DFT results

crystal & symmetry & case & theory & remark & result \\
\hline
hydrogenated amorphous silicon carbonitride (SiCN:H) with 39% H (modelled as Si36N22C28H54) & - & reaction Si-CH3 + NH3 → Si-NH2 + CH4 of one molecule with one Si-CH3 bond, at one 1.87 Å bond picked as typical, with the attacked Si bonded to 2 N and 2 C, and the leaving C to 3 H and 1 Si at angles of 110°, 111° and 113° to the bond & r2SCAN+rVV10 & this method missed its lab check on reaction energies; the glass is a bond-switching model & Δ$_r$G at 25 °C and gas partial pressures of 1 bar each, with the by-product released as a gas -0.71 eV; Δ$_r$G at 400 °C and gas partial pressures of 1 bar each, with the by-product released as a gas -0.65 eV; Δ$_r$G at 900 °C and gas partial pressures of 1 bar each, with the by-product released as a gas -0.56 eV \\
alpha-aluminium oxide & - & Ca replacing Al, net spin 3 μB at charge +2 and 2 μB at charge +1 & HISS + one-dimensional multiphonon theory with HSE06 coupling & the spin is unsure; such values missed their lab check badly, and real capture can be far faster & hole trapping cross-section at room temperature, direct multiphonon mechanism, trap charge +1 before capture 5.1e-20 cm² \\
vacuum-separated HfO$_2$ (011) slab containing 8 cation planes and constructed from the non-centrosymmetric orthorhombic structure (space group Pca2_1) & - & polar axis c, with 3 × (O added as a peroxide) on each face per 37 Å² cell & one-shot HSE06 on r2SCAN+rVV10 orbitals and geometries & this method missed its lab check; the k-mesh can miss a band edge & IE from the bulk valence band edge (P⁺ face) 8.60 eV; IP (bulk VBM, P⁻ surface) 9.85 eV \\
cubic indium sesquioxide & - & Al replacing In, in its lowest form at each charge & HSE & not checked against measurements & P$_{min}$ (q = 0), lowest principal value of the elastic dipole tensor P$_{ij}$ (P > 0 for expansion) -13.4 eV; intermediate eigenvalue of the elastic dipole tensor in charge state 0 (positive for lattice expansion) -13.4 eV; maximum eigenvalue of the elastic dipole tensor P$_{ij}$ for q = 0 (positive = expansive) -11.0 eV \\
Si (Fd-3m) with Ge on 1.56% of the Si sites (7.7×10²⁰ cm⁻³) & - & periodic array of neutral dopants, at the undoped r2SCAN lattice, no spin-orbit coupling & LAK on r2SCAN geometries & not checked against measurements & rms electron–defect scattering matrix element of the dopant multiplied by supercell volume Ω, for q = 0.58 Å⁻¹ at 0.04 eV from the conduction band edge 12 eV Å³ \\
Mo(111) with adsorbed NH$_3$ & - & - & rev-vdW-DF2 & - & d(N_ads–Mo_surf), shortest 2.29 angstrom; d$_{max}$(N-H) within the adsorbate 1.03 angstrom \\
a-InGaZnO (In:Ga:Zn = 1:3:6) & - & interstitial H (charge 0; as H on metal; nearest metals Zn at 1.8 Å, Ga at 2.8 Å, Zn at 2.9 Å, Zn at 3.0 Å and Zn at 3.2 Å) & r²SCAN & not checked against measurements; a learned potential made the glass; the structure isn't a minimum in HSE06; this form is never the stable one in HSE06 & standard deviation σ of the entire In, Ga and H hyperfine pattern in ESR 20.4 mT; second-moment width √M$_2$ of the full In, Ga and H ESR hyperfine envelope omitting the nucleus with the largest share of M$_2$ 1.1 mT; spin participation number divided by the number of atoms in the cell (N ≈ 150) 0.028 \\
a-InGaZnO$_4$ & - & O atom (bonded to 1 In, 1 Ga and 2 Zn; 3.10 Å from the defect) at interstitial H (charge -1; as a hydroxyl; nearest metals Ga at 2.6 Å, Zn at 2.6 Å, Zn at 2.7 Å, In at 3.0 Å and Ga at 3.2 Å) & r²SCAN & such values missed their lab check; a learned potential made the glass; it may ionize in a larger cell; metals trap two of the electrons, and in HSE06 such forms are almost never as stable as charge +1; includes a lasting rearrangement of the glass & C_Q (e²qQ/h) of ¹⁷O -2.81 MHz; quadrupolar asymmetry 0.87 \\
a-InGaZnO (In:Ga:Zn = 10:1:1) & - & hydroxyl's O at interstitial H (charge +1) & r2SCAN with a full core hole & such values missed their lab check; a learned potential made the glass; some sites aren't minima in HSE06; some sites include a lasting rearrangement of the glass & O K-edge XAS onset energy averaged over 15 sites (at a cross section of 0.25 Mb, broadened by 1 eV, aligned to the experimental ZnO peak) 533.29 eV; min E$_{onset}$ of the O K edge (15 sites, σ$_{abs}$ = 0.25 Mb, broadening 1 eV, aligned to exp. ZnO peak) 532.79 eV; upper end of the range of oxygen K-edge onsets across 15 sites (defined at 0.25 Mb, 1 eV spectral broadening, energy axis calibrated with the measured ZnO peak) 533.74 eV; 1σ width of the distribution of O K-edge absorption onset energies over 15 sites 0.29 eV; onset energy E$_{onset}$ of the O K absorption edge at 0.25 Mb (average of the 4 sites with a first coordination shell of 2 In, 1 eV broadening, calibrated against the measured ZnO peak) 533.18 eV; photon energy at which the O K-edge cross-section first reaches 0.25 Mb, averaged over the 4 sites bonded to 2 In and 1 Zn (1 eV broadening, calibrated to the measured ZnO peak) 533.48 eV \\
cadmium(II) telluride & F$\bar{4}$3m & full 60° dislocation, Burgers vector 1/2⟨110⟩, line along ⟨110⟩, glide plane (111), lowest core structure found, dipole array with cores 22 Å apart & dielectric-dependent r2SCAN hybrid on r2SCAN geometries & the same calculation in HSE06 missed its lab check & topmost filled level over both cores, measured from the top of the bulk valence band, at a bulk gap of 1.82 eV 0.62 eV; lowest empty electronic level of the two cores, referenced to the bulk E$_v$ (E$_g$,bulk = 1.82 eV) 1.71 eV \\
bare p(2×2) reconstruction of Ge(100), dimers buckled & - & reaction HfCl3* → HfCl2* + Cl* (further dissociation; following HfCl4 → HfCl3* + Cl*; the grafted Hf is bonded to two Ge of the surface), 1.28 nm² cell & r2SCAN+rVV10 & not checked against measurements; other bonds change too & reverse barrier 1.30 eV \\
gas-phase dissociation AuCl(CNMe) → AuCl + CNMe & - & CNMe: methyl isocyanide & r2SCAN-D4//ωB97X-D3(BJ) & not checked against measurements & D_0 3.14 eV \\